Simulation summary

With GW (G₀W₀@r2SCAN), we obtain for H6 Ir1 Mg1 Na1 (F4̄3m, cubic) (start: r²SCAN) a computed bandgap of 5.68 eV.